{"formula": "gaseous Mn(SiH3)(CO)5⁺", "case": "doublet, cation of: pentacarbonyl(silyl)manganese", "xc": "ωB97X-D3(BJ)", "largest C-Mn-Si angle [degrees]": 174}